Task: estimate the HSE06 result for Sc3CP (Cmcm).
Answer: wavenumber of the lowest-lying optical phonon at the Brillouin zone centre (negative if imaginary) 137.2 cm-1

Task: estimate the LDA result for COSe (R3m, #160).
Answer: wavenumber of the lowest-lying optical phonon at the Brillouin zone centre (negative if imaginary) 94.12 cm-1

Task: estimate the r2SCAN+rVV10 result for Pb2GeBr6 (R-3m, #166).
Answer: wavenumber of the lowest-lying optical phonon at the Brillouin zone centre (negative if imaginary) -64.03 cm-1

Q: What does HSE06+D3 give for C4H4O2 (P-1, #2) (P = 1 GPa)?
A: The wavenumber of the lowest-lying optical phonon at the Brillouin zone centre (negative if imaginary) is 74.91 cm-1.